At the r2SCAN+U level, MgMnV2O8 (magnesium manganese vanadium oxide) in C2/m shows an energy of formation of -2.35 eV per atom.
At the r2SCAN+rVV10 level, Rh5InAs2 in Pbam shows a shear modulus of 43 GPa and a Young's modulus of 117 GPa.
At the the study of adsorption in HSE06+D4 (starting from r2SCAN's structures) level, the (001) face of BaCu2VO5 (barium copper vanadium oxide) in P212121 shows an adsorption energy of H2O by HSE06+D4 of -0.94 eV.
According to DFT-r2SCAN, ordered MgSe0.2S0.8 in R3m has an energy of formation of -1.60 eV per atom.
At the DD-r2SCANH with spin-orbit coupling level, orthorhombic YF3 in Pnma shows an excess of the least direct gap over the band gap by DD-r2SCANH of 0.00 eV.
According to r2SCAN+rVV10, Ta8Mo4AsSe23 in P1 has a net moment of 0.00 μB per atom.
According to RPBE, the (010) face of Pd2AuAs6 (palladium gold arsenide) in Pca21 has an adsorption energy of H by RPBE of 0.10 eV.
According to DFT-HSE06, CsGa(SeO4)2 in P-3 has a computed least direct gap of 5.52 eV.
According to the study of doping limits (r2SCAN+rVV10, against HSE06's band edges), ZnSnSbP in Cc has a n-type doping limit below the conduction-band bottom of 0.27 eV and a p-type doping limit above the valence-band top of -0.31 eV.
At the DFT-HSE06 level, Al2TaSbO8 in Imm2 shows a computed band gap of 4.30 eV.
At the DFT-r2SCAN level, the (001) face of SrAl2C2 (strontium aluminum carbide) in I4/mmm shows a work function of 1.77 eV.
According to DFT-r2SCAN, the (310) surface of YCu4Al8 in I4/mmm has a surface energy of 1.32 J/m².
According to DFT-r2SCAN, Y11ThTa3TcO28 in P2 has a bulk modulus of 158 GPa.
At the DFT-r2SCAN level, HfHgB (hafnium mercury boride) in P-3m1 shows a shear modulus of 59 GPa and a Young's modulus of 156 GPa.
According to r2SCAN+rVV10, the (100) face of NaNbS6 (sodium niobium sulfide) in Cc has a surface energy of 0.25 J/m².
According to DFT-r2SCAN, intermetallic Ta2NbBi in P4/nmm has a bulk modulus of 65 GPa.
According to DFT-r2SCAN, NaTa6Nb4S4 (sodium tantalum niobium sulfide) in P4/mmm has an energy of formation of -0.65 eV per atom.
According to DFT-r2SCAN, the (111) face of intermetallic HfNi2Pt in P4/mmm (spin-restricted) has a surface energy of 2.06 J/m².
At the r2SCAN+rVV10 level, Ti3CBi in Cmcm shows a net moment of 0.00 μB per atom.
According to r2SCAN+rVV10, In2SbAs in P212121 has an energy of formation of -0.19 eV per atom.
At the the study of doping limits (r2SCAN, against HSE06's band edges) level, Li2MgGeSe4 in I-4 shows a p-type doping limit above the valence-band top of 0.92 eV, a n-type doping limit below the conduction-band bottom of 1.13 eV and a lower doping limit of 0.92 eV.
According to DFT-r2SCAN, intermetallic BaRh8Ga6Bi2 in Immm has a shear modulus of 26 GPa and a Young's modulus of 72 GPa.
According to r2SCAN+rVV10, Sr6P3N in R-3 has a volume of 31.2 Å³ per atom.
According to DFT-r2SCAN, Hf3H2S2 in I41/acd has a shear modulus of 48 GPa and a Young's modulus of 128 GPa.
According to DFT-r2SCAN, GdMg11FeSi11O36 in P1 has a density of 4.47 g/cm³, an energy above competing phases of 273 meV/atom and a cohesive energy of 5.79 eV/atom.
At the r2SCAN+rVV10 level, the (12-30) face of B3S3Cl3 in P63/m shows a surface energy of 0.10 J/m².
At the r2SCAN+rVV10 level, the (21-31) face of (CO2)(TeF6) in R-3 shows a surface energy of 0.10 J/m².
At the DFT-r2SCAN level, CoZnGa in P4/nmm shows a density of 8.47 g/cm³, a cohesive energy of 3.04 eV/atom and a states at Fermi level of 0.394 per eV per atom.
According to r2SCAN+rVV10, intermetallic Li5Ni8Cu3Bi8 in R-3m (remark: with spin-orbit coupling) has an energy above competing phases of 133 meV/atom.
According to r2SCAN+rVV10, CsSi3P2 in C2/m has an energy of formation of -0.34 eV per atom.
At the DFT-r2SCAN level, aluminum telluride in P61 shows a volume of 32.4 Å³ per atom.
According to DFT-r2SCAN, LaNi2Zn5 in Immm has a density of 7.45 g/cm³, an energy above competing phases of 54 meV/atom, a cohesive energy of 2.86 eV/atom and a states at Fermi level of 0.52 per eV per atom.